Relaxed structures from a DFT study of SiClI2 adsorbed on Ni/Si-terminated NiSi(010) (axes b < a < c)

They can include metastable forms and reference structures, such as a clean host or a free molecule. Learned potentials proposed many of the starting structures, and made any amorphous part.

A slab (ClI2Ni40Si41), relaxed in rev-vdW-DF2 with the first 32 atoms held:
84
Lattice="11.2008 0 0 -5.6004 10.3126 0 0 0 22.5" pbc="T T F"
Ni 1.742 0.04 6
Ni 7.342 0.04 6
Si -0.473 0.931 6
Si 5.128 0.931 6
Ni 1.058 2.618 6
Ni 6.659 2.618 6
Si 3.273 3.509 6
Si 8.873 3.509 6
Ni 1.742 5.196 6
Ni 7.343 5.196 6
Si -0.473 6.087 6
Si 5.128 6.087 6
Ni 1.058 7.774 6
Ni 6.659 7.774 6
Si -2.328 8.666 6
Si 3.273 8.666 6
Si 2.328 1.647 7.682
Si 7.928 1.647 7.682
Ni -1.058 2.538 7.682
Ni 4.542 2.538 7.682
Si 0.473 4.225 7.682
Si 6.073 4.225 7.682
Ni -1.742 5.117 7.682
Ni 3.858 5.117 7.682
Si -3.273 6.803 7.682
Si 2.328 6.803 7.682
Ni -1.058 7.695 7.682
Ni 4.542 7.695 7.682
Si 0.473 9.382 7.682
Si 6.073 9.382 7.682
Ni -1.742 10.273 7.682
Ni 3.858 10.273 7.682
Si 5.156 0.938 9.321
Ni 6.653 2.639 9.347
Si 3.267 3.524 9.335
Si 8.833 3.519 9.327
Si -0.429 6.082 9.309
Ni 6.626 7.782 9.333
Si -2.379 8.676 9.304
Ni 1.733 0.053 9.36
Ni 7.369 0.05 9.381
Si -0.463 0.93 9.361
Ni 1.063 2.646 9.415
Ni 1.762 5.203 9.352
Ni 7.318 5.219 9.387
Si 5.114 6.077 9.363
Ni 1.082 7.772 9.357
Si 3.284 8.651 9.365
Ni -1.743 5.163 10.932
Ni -1.089 7.699 10.912
Si 2.366 1.619 11.034
Ni 4.537 2.534 10.981
Ni -1.077 2.583 10.979
Si -3.296 6.868 11.039
Si 0.458 9.341 10.971
Ni -1.721 10.259 10.973
Si 7.947 1.688 11.06
Si 6.076 4.21 11.087
Si 0.443 4.318 11.071
Ni 3.894 5.091 11.079
Si 2.304 6.708 11.094
Ni 4.514 7.638 11.083
Si 6.063 9.313 11.05
Ni 3.872 10.265 11.053
Ni 1.774 0.047 12.537
Ni 7.329 0.061 12.498
Si 5.248 0.875 12.533
Ni 1.022 2.654 12.484
Ni 7.419 5.264 12.525
Ni 0.995 7.809 12.546
Si -0.37 0.926 12.59
Si 3.101 3.521 12.582
Si 8.849 3.532 12.649
Si 3.152 8.66 12.617
Ni 6.678 2.666 12.673
Si -0.577 6.118 12.681
Si 5.253 6.058 12.742
Ni 6.731 7.849 12.722
Si -2.296 8.634 12.665
Ni 1.604 5.263 12.78
I 4.724 2.932 14.736
Cl 2.422 5.902 14.935
I 5.316 8.703 14.852
Si 4.664 5.9 15.085

A slab (ClI2Ni40Si41), relaxed in rev-vdW-DF2 with the first 32 atoms held:
84
Lattice="11.2008 0 0 -5.6004 10.3126 0 0 0 22.5" pbc="T T F"
Ni 1.742 0.04 6
Ni 7.342 0.04 6
Si -0.473 0.931 6
Si 5.128 0.931 6
Ni 1.058 2.618 6
Ni 6.659 2.618 6
Si 3.273 3.509 6
Si 8.873 3.509 6
Ni 1.742 5.196 6
Ni 7.343 5.196 6
Si -0.473 6.087 6
Si 5.128 6.087 6
Ni 1.058 7.774 6
Ni 6.659 7.774 6
Si -2.328 8.666 6
Si 3.273 8.666 6
Si 2.328 1.647 7.682
Si 7.928 1.647 7.682
Ni -1.058 2.538 7.682
Ni 4.542 2.538 7.682
Si 0.473 4.225 7.682
Si 6.073 4.225 7.682
Ni -1.742 5.117 7.682
Ni 3.858 5.117 7.682
Si -3.273 6.803 7.682
Si 2.328 6.803 7.682
Ni -1.058 7.695 7.682
Ni 4.542 7.695 7.682
Si 0.473 9.382 7.682
Si 6.073 9.382 7.682
Ni -1.742 10.273 7.682
Ni 3.858 10.273 7.682
Ni 7.337 0.051 9.335
Si -0.451 0.949 9.333
Si 5.136 0.94 9.343
Si 3.238 3.499 9.336
Si 5.184 6.09 9.313
Si 3.248 8.68 9.313
Ni 1.76 0.056 9.36
Ni 1.051 2.633 9.353
Ni 6.663 2.64 9.37
Si 8.879 3.52 9.36
Ni 1.718 5.2 9.392
Ni 7.367 5.206 9.359
Si -0.486 6.09 9.361
Ni 1.037 7.786 9.356
Ni 6.68 7.786 9.36
Si -2.324 8.651 9.371
Ni 3.884 5.128 10.916
Ni 4.545 7.716 10.942
Si 7.912 1.593 11.025
Ni -1.081 2.526 11.046
Ni 4.523 2.545 10.994
Si 2.385 6.846 10.984
Si 0.444 9.377 11.027
Si 6.085 9.376 11.01
Ni -1.742 10.284 11.018
Ni 3.884 10.271 10.971
Si 2.316 1.677 11.086
Si 0.476 4.171 11.099
Si 6.065 4.26 11.071
Ni -1.72 5.118 11.078
Si -3.306 6.745 11.106
Ni -1.098 7.685 11.099
Ni 6.597 2.607 12.542
Si 8.663 3.482 12.539
Ni 1.848 5.263 12.483
Ni 1.154 7.846 12.547
Ni 7.344 0.036 12.572
Ni 1.734 0.071 12.582
Si -0.382 0.878 12.609
Si -0.294 6.114 12.627
Si 5.055 6.106 12.646
Ni 6.599 7.818 12.58
Si 5.179 0.86 12.683
Ni 1.093 2.666 12.738
Si 3.271 3.512 12.663
Si -2.431 8.665 12.68
Si 3.297 8.655 12.687
Ni 7.22 5.239 12.772
Si -0.885 5.657 14.842
I -0.096 3.265 15.265
I 7.824 5.754 15.357
Cl 0.046 6.837 16.268

A slab (ClI2Ni40Si41), relaxed in rev-vdW-DF2 with the first 32 atoms held:
84
Lattice="11.2008 0 0 -5.6004 10.3126 0 0 0 22.5" pbc="T T F"
Ni 1.742 0.04 6
Ni 7.342 0.04 6
Si -0.473 0.931 6
Si 5.128 0.931 6
Ni 1.058 2.618 6
Ni 6.659 2.618 6
Si 3.273 3.509 6
Si 8.873 3.509 6
Ni 1.742 5.196 6
Ni 7.343 5.196 6
Si -0.473 6.087 6
Si 5.128 6.087 6
Ni 1.058 7.774 6
Ni 6.659 7.774 6
Si -2.328 8.666 6
Si 3.273 8.666 6
Si 2.328 1.647 7.682
Si 7.928 1.647 7.682
Ni -1.058 2.538 7.682
Ni 4.542 2.538 7.682
Si 0.473 4.225 7.682
Si 6.073 4.225 7.682
Ni -1.742 5.117 7.682
Ni 3.858 5.117 7.682
Si -3.273 6.803 7.682
Si 2.328 6.803 7.682
Ni -1.058 7.695 7.682
Ni 4.542 7.695 7.682
Si 0.473 9.382 7.682
Si 6.073 9.382 7.682
Ni -1.742 10.273 7.682
Ni 3.858 10.273 7.682
Ni 1.77 0.043 9.349
Si -0.445 0.943 9.324
Si 3.247 3.512 9.336
Si 8.864 3.522 9.347
Si 5.178 6.086 9.316
Ni 1.038 7.788 9.348
Si 3.232 8.682 9.312
Ni 7.33 0.05 9.368
Si 5.141 0.922 9.353
Ni 1.058 2.631 9.355
Ni 6.657 2.637 9.367
Ni 1.72 5.219 9.395
Ni 7.358 5.208 9.352
Si -0.487 6.106 9.354
Ni 6.679 7.788 9.356
Si -2.315 8.646 9.376
Ni 3.873 5.141 10.936
Ni 4.537 7.72 10.909
Si 2.358 1.631 11.036
Si 7.928 1.634 11.03
Ni -1.083 2.537 11.01
Ni 4.543 2.546 10.992
Ni -1.739 5.119 11.041
Si 2.347 6.874 11.048
Si 6.06 9.403 11.001
Ni -1.712 10.258 11.048
Ni 3.884 10.294 10.97
Si 0.457 4.194 11.051
Si 6.068 4.266 11.072
Si -3.332 6.739 11.102
Ni -1.102 7.67 11.118
Si 0.493 9.299 11.095
Ni 1.831 5.225 12.483
Ni 1.695 0.088 12.577
Ni 7.394 0.056 12.569
Si 5.238 0.904 12.631
Ni 1.076 2.635 12.57
Ni 6.637 2.646 12.559
Si 3.23 3.471 12.641
Si 8.737 3.491 12.612
Si -0.291 6.062 12.595
Si 5.054 6.099 12.643
Ni 6.551 7.833 12.567
Si -2.499 8.67 12.628
Si -0.436 0.916 12.674
Si 3.362 8.679 12.664
Ni 7.228 5.243 12.764
Ni 1.202 7.834 12.765
Si -0.883 5.978 14.843
I 0.291 8.216 15.325
I 7.82 5.974 15.356
Cl -0.048 4.548 16.082

A slab (ClI2Ni40Si41), relaxed in rev-vdW-DF2 with the first 32 atoms held:
84
Lattice="11.2008 0 0 -5.6004 10.3126 0 0 0 22.5" pbc="T T F"
Ni 1.742 0.04 6
Ni 7.342 0.04 6
Si -0.473 0.931 6
Si 5.128 0.931 6
Ni 1.058 2.618 6
Ni 6.659 2.618 6
Si 3.273 3.509 6
Si 8.873 3.509 6
Ni 1.742 5.196 6
Ni 7.343 5.196 6
Si -0.473 6.087 6
Si 5.128 6.087 6
Ni 1.058 7.774 6
Ni 6.659 7.774 6
Si -2.328 8.666 6
Si 3.273 8.666 6
Si 2.328 1.647 7.682
Si 7.928 1.647 7.682
Ni -1.058 2.538 7.682
Ni 4.542 2.538 7.682
Si 0.473 4.225 7.682
Si 6.073 4.225 7.682
Ni -1.742 5.117 7.682
Ni 3.858 5.117 7.682
Si -3.273 6.803 7.682
Si 2.328 6.803 7.682
Ni -1.058 7.695 7.682
Ni 4.542 7.695 7.682
Si 0.473 9.382 7.682
Si 6.073 9.382 7.682
Ni -1.742 10.273 7.682
Ni 3.858 10.273 7.682
Si 5.157 0.957 9.325
Ni 1.052 2.619 9.338
Si 8.841 3.515 9.341
Si -0.432 6.096 9.318
Si 5.13 6.101 9.349
Ni 1.074 7.794 9.343
Si -2.356 8.671 9.325
Ni 1.732 0.043 9.369
Ni 7.361 0.059 9.362
Si -0.463 0.908 9.351
Ni 6.657 2.635 9.354
Si 3.27 3.505 9.355
Ni 1.758 5.203 9.358
Ni 7.323 5.216 9.409
Ni 6.642 7.792 9.351
Si 3.281 8.668 9.368
Ni -1.718 10.297 10.943
Si 2.314 1.643 11.031
Ni -1.072 2.519 10.97
Si 0.442 4.214 11.01
Ni -1.72 5.148 10.955
Ni 3.866 5.12 11.012
Si -3.244 6.882 11.05
Ni -1.055 7.715 10.955
Si 0.481 9.382 11.014
Si 7.915 1.651 11.092
Ni 4.516 2.526 11.056
Si 6.062 4.158 11.084
Si 2.308 6.798 11.06
Ni 4.51 7.699 11.093
Si 6.106 9.309 11.105
Ni 3.88 10.268 11.058
Ni 7.42 5.236 12.464
Ni 1.791 0.071 12.582
Ni 7.315 0.061 12.6
Si 5.195 0.883 12.638
Ni 1.015 2.651 12.569
Si 3.128 3.495 12.63
Si 8.876 3.505 12.62
Ni 1.683 5.22 12.564
Si -0.441 6.058 12.644
Si 5.28 6.102 12.558
Ni 0.999 7.816 12.589
Si -0.374 0.892 12.659
Ni 6.703 2.659 12.743
Si 3.147 8.639 12.698
Si -2.235 8.72 12.665
Ni 6.82 7.833 12.778
Si 4.893 5.712 14.82
I 5.944 3.459 15.374
I 6.46 7.641 15.481
Cl 3.179 5.878 15.969

A slab (ClI2Ni40Si41), relaxed in rev-vdW-DF2 with the first 32 atoms held:
84
Lattice="11.2008 0 0 -5.6004 10.3126 0 0 0 22.5" pbc="T T F"
Ni 1.742 0.04 6
Ni 7.342 0.04 6
Si -0.473 0.931 6
Si 5.128 0.931 6
Ni 1.058 2.618 6
Ni 6.659 2.618 6
Si 3.273 3.509 6
Si 8.873 3.509 6
Ni 1.742 5.196 6
Ni 7.343 5.196 6
Si -0.473 6.087 6
Si 5.128 6.087 6
Ni 1.058 7.774 6
Ni 6.659 7.774 6
Si -2.328 8.666 6
Si 3.273 8.666 6
Si 2.328 1.647 7.682
Si 7.928 1.647 7.682
Ni -1.058 2.538 7.682
Ni 4.542 2.538 7.682
Si 0.473 4.225 7.682
Si 6.073 4.225 7.682
Ni -1.742 5.117 7.682
Ni 3.858 5.117 7.682
Si -3.273 6.803 7.682
Si 2.328 6.803 7.682
Ni -1.058 7.695 7.682
Ni 4.542 7.695 7.682
Si 0.473 9.382 7.682
Si 6.073 9.382 7.682
Ni -1.742 10.273 7.682
Ni 3.858 10.273 7.682
Si -0.433 0.96 9.326
Ni 7.356 5.206 9.346
Si -0.459 6.084 9.349
Si 5.159 6.103 9.317
Ni 1.038 7.784 9.344
Si 3.233 8.653 9.321
Ni 7.315 0.049 9.382
Ni 1.76 0.058 9.361
Si 5.108 0.941 9.369
Ni 1.071 2.637 9.36
Ni 6.654 2.628 9.357
Si 3.265 3.486 9.365
Si 8.888 3.527 9.355
Ni 1.745 5.196 9.361
Ni 6.671 7.794 9.355
Si -2.318 8.689 9.364
Ni 3.856 10.27 10.898
Si 7.978 1.683 10.999
Ni -1.037 2.559 11.043
Si 6.044 4.227 11.012
Ni -1.691 5.133 11.042
Ni 3.865 5.143 10.95
Si -3.27 6.775 11.033
Si 2.329 6.82 11.022
Ni -1.076 7.692 11.045
Ni 4.51 7.689 10.988
Si 6.037 9.376 11.008
Si 2.3 1.638 11.11
Ni 4.517 2.529 11.079
Si 0.523 4.188 11.095
Si 0.456 9.35 11.058
Ni -1.734 10.277 11.11
Ni 7.415 0.085 12.494
Ni 6.714 2.688 12.538
Ni 6.6 7.771 12.541
Si 5.3 0.942 12.648
Si 10.709 0.871 12.597
Si 3.25 3.578 12.645
Ni 7.306 5.219 12.563
Ni 1.777 5.269 12.591
Ni 1.105 7.825 12.603
Si -2.49 8.612 12.629
Ni 1.648 0.025 12.667
Ni 1.098 2.625 12.748
Si 8.821 3.53 12.672
Si 5.148 6.03 12.667
Si -0.367 6.096 12.679
Si 3.258 8.652 12.676
Si 1.918 0.553 14.773
I 4.562 0.971 15.251
I 0.834 2.792 15.523
Cl -4.163 9.599 16.368
